DFT results

formula, symmetry, case, theory, remark, substitution energy [eV]
Chevrel-phase Mo₃S₄, -, "In replacing Mo (InMo), 1 in 12", r²SCAN+rVV10, doubtful: it includes the strain energy of another functional's geometry, 2.30
tetragonal Ba₂TaRuO₆, #123, "P replacing O (PO) (next to 2 Ta), 1 in 24", DFT (LDA), doubtful: it includes the strain energy of another functional's geometry, 8.68
Ta3Al, Pm-3n, "Nb substituting for Ta, 1 in 24", SevenNet-l3i5 (machine-learned potential), -, -0.07
orthorhombic Zr₃Ni, #63, "Cu replacing Ni (CuNi), 1 in 6", DFT (r2SCAN), -, 0.71
Fe2Co, P-6m2, "Pd substituting for Co, 1 in 18", DFT (r2SCAN), "doubtful: the cells may be in different spin or electronic states, so their differences needn't come from the stated change", -25.40
monoclinic LaNi₆Cu₆, #12, "Co replacing Ni (CoNi) (12-fold site), 1 in 12", DFT-PBEsol, -, 0.59
WAl12, Im-3, "Sb substituting for W, 1 in 4", hybrid DFT (HSE06), doubtful, 3.38
β-tellurium trioxide, -, "Ir replacing Te (IrTe), 1 in 8", hybrid DFT (HSE06), -, 2.93
tetragonal Sc₂Rh₄Cu₂B, #139, "Ga replacing B (GaB), 1 in 4", r²SCAN+rVV10, -, 2.07
hexagonal HfRh₆Si₄, #187, "Co replacing Rh (CoRh) (5-fold site), 1 in 18", hybrid DFT (HSE06), -, 1.61
orthorhombic ZnSnPSb, #24, "In replacing Sn (InSn), 1 in 8", DFT (r2SCAN), -, -0.23
rock-salt zirconium carbide, #225, "Sb replacing Zr (SbZr), 1 in 16", DFT (r2SCAN), -, 6.60
famatinite-type Cu₃AsSe₄, -, "W replacing Cu (WCu) (site 2 of 2), 1 in 12", DFT (LDA), doubtful: it includes the strain energy of another functional's geometry, 0.95
Au3In3Sb, R-3, "Sn substituting for In, 1 in 12", vdW-DF-C09, doubtful: it includes the strain energy of another functional's geometry, 0.12
HfTiO4, Pnc2, "Pd substituting for Ti, 1 in 4", DFT (r2SCAN), -, 9.13
CuTa2O6, Imm2, "Ti substituting for Ta, 1 in 8", r²SCAN+rVV10, doubtful: it includes the strain energy of another functional's geometry, 1.70
tetragonal YGaAl₆N₈, #111, "Sc replacing Y (ScY), 1 in 4", DFT (r2SCAN), -, -1.29
trigonal ordered Cd₀.₈₇₅Zn₀.₁₂₅S₀.₆₂₅Se₀.₃₇₅, #156, "As replacing Se (AsSe) (site 1 of 3), 1 in 9", DFT-PBEsol, -, 1.89
VTa2NbC4, R-3m, "Mo substituting for Nb, 1 in 4", hybrid DFT (HSE06), -, 1.56
tetragonal TiAu₂, #139, "Lu replacing Au (LuAu), 1 in 18", optB88-vdW, doubtful: it includes the strain energy of another functional's geometry, 0.86
triclinic Hf₂TaS₅Te, #1, "N replacing S (NS) (site 2 of 5), 1 in 20", vdW-DF-C09, doubtful: it includes the strain energy of another functional's geometry, 0.28
ZrTe3, P21/m, "Ti substituting for Zr, 1 in 8", r²SCAN+D3(BJ), -, 1.11
orthorhombic iridium(III) sulfide, #60, "Pt replacing Ir (PtIr), 1 in 16", r²SCAN+rVV10, -, 1.03
SrNbIr, P4/nmm, "W substituting for Nb, 1 in 8", DFT (r2SCAN), -, 0.92